Computed values

With r2SCAN, we obtain for LiRhZnSn (space group F-43m, cubic) a mean atomic volume of 15.1 Å³ per atom.
Calculations on HgSb2F12 (space group P-1, triclinic) with r2SCAN+rVV10 shifted to the HSE06 gap yield a threshold energy for direct absorption of 1 per micrometer of 5.63 eV, a calculated blueshift of the absorption onset from the bandgap of 0.39 eV, a threshold energy for direct absorption of 10 per micrometer of 6.50 eV, an α at 589 nm (direct transitions only) of 0.00 per μm and an ideal PCE at 0.5 μm absorber thickness (direct transitions only) of 0.0 %.